DFT results

At the r2SCAN level, Y6BSe5 [C2/m, monoclinic] shows an absorption of a small sphere in water (400 to 700 nm) of 18 μm²/μm³ and an absorption of a small sphere in water (700 to 1350 nm) of 19 μm²/μm³.

According to r2SCAN, La3Pt2Zn2Ge4 [Immm, orthorhombic] has an absorption of a small sphere in water (400 to 700 nm) of 13 μm²/μm³ and an absorption of a small sphere in water (700 to 1350 nm) of 6.5 μm²/μm³.

According to r2SCAN, La2Pt3 [Cmce, orthorhombic] has an absorption of a small sphere in water (400 to 700 nm) of 13 μm²/μm³ and an absorption of a small sphere in water (700 to 1350 nm) of 6.2 μm²/μm³.

According to r2SCAN, La2Rh3Ir3B4 [P2/m, monoclinic] has an absorption of a small sphere in water (400 to 700 nm) of 14 μm²/μm³ and an absorption of a small sphere in water (700 to 1350 nm) of 4.6 μm²/μm³.

According to r2SCAN, Ba2Al2Ge3 [C2/m, monoclinic] has an absorption of a small sphere in water (400 to 700 nm) of 10 μm²/μm³ and an absorption of a small sphere in water (700 to 1350 nm) of 4.2 μm²/μm³.

At the r2SCAN level, CrFe2Ni9 [P4/mmm] shows an absorption of a small sphere in water (400 to 700 nm) of 11 μm²/μm³ and an absorption of a small sphere in water (700 to 1350 nm) of 3.3 μm²/μm³.

According to r2SCAN, Ba3Ag2In4 [C2/m] has an absorption of a small sphere in water (400 to 700 nm) of 23 μm²/μm³ and an absorption of a small sphere in water (700 to 1350 nm) of 5.3 μm²/μm³.

According to r2SCAN, rock-salt DySe has an absorption of a small sphere in water (400 to 700 nm) of 57 μm²/μm³ and an absorption of a small sphere in water (700 to 1350 nm) of 3.4 μm²/μm³.

At the r2SCAN+rVV10 level, PdPt3Se8 [R-3m, rhombohedral] shows an absorption of a small sphere in water (400 to 700 nm) of 11 μm²/μm³ and an absorption of a small sphere in water (700 to 1350 nm) of 2.6 μm²/μm³.

According to r2SCAN, Sc4Ni3 [C2/m, monoclinic] has an absorption of a small sphere in water (400 to 700 nm) of 17 μm²/μm³ and an absorption of a small sphere in water (700 to 1350 nm) of 6.8 μm²/μm³.

At the r2SCAN level, TiRhZn2 [F-43m, cubic] shows an absorption of a small sphere in water (400 to 700 nm) of 13 μm²/μm³ and an absorption of a small sphere in water (700 to 1350 nm) of 3.4 μm²/μm³.

According to r2SCAN, Sc4NBrCl4 [C2/m, monoclinic] has an absorption of a small sphere in water (400 to 700 nm) of 29 μm²/μm³ and an absorption of a small sphere in water (700 to 1350 nm) of 11 μm²/μm³.

According to r2SCAN, Mg3CuIn [C2/m, monoclinic] has an absorption of a small sphere in water (400 to 700 nm) of 8.4 μm²/μm³ and an absorption of a small sphere in water (700 to 1350 nm) of 4.3 μm²/μm³.

According to r2SCAN, Ba3Mg2Ag4Zn2 [P-3m1] has an absorption of a small sphere in water (400 to 700 nm) of 32 μm²/μm³ and an absorption of a small sphere in water (700 to 1350 nm) of 5.2 μm²/μm³.

According to r2SCAN, Y2CoZnC [P4/mmm, tetragonal] has an absorption of a small sphere in water (400 to 700 nm) of 16 μm²/μm³ and an absorption of a small sphere in water (700 to 1350 nm) of 7.5 μm²/μm³.

According to r2SCAN, La2AgAu3In4 [P-4m2] has an absorption of a small sphere in water (400 to 700 nm) of 21 μm²/μm³ and an absorption of a small sphere in water (700 to 1350 nm) of 6.6 μm²/μm³.

At the r2SCAN level, Sr2Pt4AlGe3 [P-4m2, tetragonal] shows an absorption of a small sphere in water (400 to 700 nm) of 29 μm²/μm³ and an absorption of a small sphere in water (700 to 1350 nm) of 6.0 μm²/μm³.

According to r2SCAN+rVV10, Y5ZrSb6 [C2/m, monoclinic] has an absorption of a small sphere in water (400 to 700 nm) of 13 μm²/μm³ and an absorption of a small sphere in water (700 to 1350 nm) of 5.3 μm²/μm³.

At the r2SCAN level, CsNaAu [I4/mmm, tetragonal] shows an absorption of a small sphere in water (400 to 700 nm) of 28 μm²/μm³ and an absorption of a small sphere in water (700 to 1350 nm) of 18 μm²/μm³.

According to r2SCAN, Li2PtGa2 [R-3m, rhombohedral] has an absorption of a small sphere in water (400 to 700 nm) of 24 μm²/μm³ and an absorption of a small sphere in water (700 to 1350 nm) of 5.5 μm²/μm³.

According to r2SCAN, Ti4Ir2Zn3 [C2/m, monoclinic] has an absorption of a small sphere in water (400 to 700 nm) of 13 μm²/μm³ and an absorption of a small sphere in water (700 to 1350 nm) of 4.6 μm²/μm³.

According to r2SCAN, Zr5SbAs2 [I4/mcm] has an absorption of a small sphere in water (400 to 700 nm) of 17 μm²/μm³ and an absorption of a small sphere in water (700 to 1350 nm) of 5.2 μm²/μm³.

At the r2SCAN level, SrCaZnGa [Amm2, orthorhombic] shows an absorption of a small sphere in water (400 to 700 nm) of 34 μm²/μm³ and an absorption of a small sphere in water (700 to 1350 nm) of 5.9 μm²/μm³.

According to r2SCAN, NbV2Pt [P4_2/mmc, tetragonal] has an absorption of a small sphere in water (400 to 700 nm) of 11 μm²/μm³ and an absorption of a small sphere in water (700 to 1350 nm) of 2.9 μm²/μm³.

According to r2SCAN, TiVAg [I4/mmm, tetragonal] has an absorption of a small sphere in water (400 to 700 nm) of 13 μm²/μm³ and an absorption of a small sphere in water (700 to 1350 nm) of 4.2 μm²/μm³.

At the r2SCAN level, CaTiPt [P4/nmm, tetragonal] shows an absorption of a small sphere in water (400 to 700 nm) of 20 μm²/μm³ and an absorption of a small sphere in water (700 to 1350 nm) of 7.2 μm²/μm³.

At the r2SCAN level, Ca3LaPt2 [Pmc2_1, orthorhombic] shows an absorption of a small sphere in water (400 to 700 nm) of 31 μm²/μm³ and an absorption of a small sphere in water (700 to 1350 nm) of 6.1 μm²/μm³.

At the r2SCAN level, WMo5 [Cmmm, orthorhombic] shows an absorption of a small sphere in water (400 to 700 nm) of 9.0 μm²/μm³ and an absorption of a small sphere in water (700 to 1350 nm) of 4.8 μm²/μm³.

At the r2SCAN level, NiZnSb2 [P-3m1, trigonal] shows an absorption of a small sphere in water (400 to 700 nm) of 14 μm²/μm³ and an absorption of a small sphere in water (700 to 1350 nm) of 3.0 μm²/μm³.

According to r2SCAN, YNi4In [Cmmm] has an absorption of a small sphere in water (400 to 700 nm) of 22 μm²/μm³ and an absorption of a small sphere in water (700 to 1350 nm) of 4.5 μm²/μm³.

According to r2SCAN, Ru4Ir5 [I4/mmm, tetragonal] has an absorption of a small sphere in water (400 to 700 nm) of 6.3 μm²/μm³ and an absorption of a small sphere in water (700 to 1350 nm) of 1.9 μm²/μm³.

At the r2SCAN level, Ti3Au4Al [I4/mmm, tetragonal] shows an absorption of a small sphere in water (400 to 700 nm) of 18 μm²/μm³ and an absorption of a small sphere in water (700 to 1350 nm) of 5.4 μm²/μm³.